DFT results

Zn5Se2Te3 (space group R3m) by PET-OMAD-S+D3(BJ) (machine-learned potential) => elastic constant C44 21.63 GPa, Poisson's ratio (Hill average) 0.316, longitudinal speed of sound in a polycrystal 3.972 km/s, transverse speed of sound in a polycrystal 2.061 km/s, elastic Debye temperature 235.4 K